1. α-AgSbS2(101) surface (#15): band alignment in G0W0 (on r2SCAN's bands) (remark: about 0.5 eV more on a face of like energy) limiting barrier from InP by G0W0 -0.30 eV